{"compound": "AlN", "system": "substitutional Si on the N site, charge state +1, 2 unpaired electrons", "method": "r²SCAN", "displacement of Si from the lattice site [Å]": 0.19}